Q: What does r2SCAN+rVV10 give for WCu3As2 (space group P-4m2) (using the CrCu3As2 cell parameters)?
A: The calculated band gap is 0.00 eV.

Q: What does HSEsol+SOC give for Zr3CuAu5Al3 (space group Imm2)?
A: The calculated band gap is 0.00 eV.